Task: estimate the HSE06 result for K3PdO2 (Pnma).
Answer: computed band gap 1.8 eV

Task: estimate the r²SCAN+rVV10 result for triclinic Ag$_{4}$MnO$_{3}$S (P1, #1).
Answer: average volume per atom 15 Å3/atom